Compound	System	Theory	Remark	Nuclear quadrupole coupling constant C_Q of ¹⁷O [MHz]	Electric field gradient asymmetry parameter
amorphous InGaZnO4 quenched at 3 K/ps	O atom (bonded to 1 In, 1 Ga and 2 Zn; 2.85 Å from the defect) at an O vacancy (charge +2; the missing O was bonded to 3 Ga; nearest metals Ga at 1.7 Å, Ga at 2.1 Å, Ga at 2.7 Å, Ga at 2.7 Å and In at 3.3 Å)	r2SCAN	such values missed their lab check; a learned potential made the glass; includes a lasting rearrangement of the glass	-2.62	0.48